Calculated properties

tetragonal Al2Os(101) surface in I4/mmm, 8.9-Å-thick slab | DFT-PBEsol | specific surface energy 2.66 J m⁻²
Cd2HgSeTe2 in Cmc21, (010) surface, 3.9 Å film | DFT-PBEsol | specific surface energy 0.20 J m⁻²
Cd2HgZn2S5 in Cm, (010) surface, 4.0 Å film | SevenNet-0 (machine-learned potential) | specific surface energy 0.24 J m⁻²
tetragonal Cu3Ni4(100) surface in I4/mmm, 6.2-Å-thick slab | hybrid DFT (HSE06) (remark: doubtful: it includes the strain energy of another functional's geometry) | specific surface energy 1.30 J m⁻²
Hf4NiSn in P4/mcc, (101) surface, 4.2 Å film | vdW-DF3-opt2 (remark: doubtful: it includes the strain energy of another functional's geometry) | specific surface energy 1.78 J m⁻²
orthorhombic dinickel boride (Ni2B) in Pnma, (001) facet, 6.2-Å-thick slab | HSE12 (remark: doubtful: it includes the strain energy of another functional's geometry) | specific surface energy 2.12 J m⁻²
orthorhombic PdCs2Sb2(010) surface in Cmcm, 22.6-Å-thick slab | DFT-PBEsol | specific surface energy 0.15 J m⁻²
Sr2Cu2HfSe5 in C2/m, (010) surface, 6.0 Å film | optPBE-vdW (remark: doubtful: it includes the strain energy of another functional's geometry) | specific surface energy 0.77 J m⁻²